First-principles data

r2SCAN + defect scattering theory run on Au (space group Fm3̄m, no. 225), (Hᵢ + Vac_Au) complex finished: residual resistivity in the dilute limit = 3.43 μΩ cm per at.%
RPBE + defect scattering theory run on AlRu (space group Pm3̄m, no. 221), reconfigured defect derived from N substituting for Al (remark: not checked against measurements; a host atom left its site as it relaxed) finished: residual resistivity in the dilute limit = 16.0 μΩ cm per at.%
LAK + defect scattering theory run on Al₃Cu₂ (space group P3̄m1, no. 164), C at a vacancy of Cu near Cu on Al's site, replacing a single Al atom at Wyckoff position 2d (remark: not checked against measurements; may depend on the cell's size) finished: residual resistivity in the dilute limit (averaged over directions) = 38.8 μΩ cm per at.%
PBEsol + defect scattering theory run on Al₃Zr₄ (space group P6/mmm, no. 191), reconfigured defect derived from N substituting for Zr, relaxed from a start on the 2e Zr site (remark: not checked against measurements; a host atom left its site as it relaxed; it's magnetic in only some functionals) finished: residual resistivity in the dilute limit (averaged over directions) = 45.7 μΩ cm per at.%
r2SCAN + defect scattering theory run on Nb3Al (space group Pm-3n), added Nb atom, having taken the site of one Al, which it pushed off (remark: not checked against measurements; the lattice has imaginary phonons in one or more functionals; may not be converged with the cell's size; less reliable, as a host atom has left its site; may depend on the cell's size) finished: residual resistivity in the dilute limit = 72.3 μΩ cm per at.%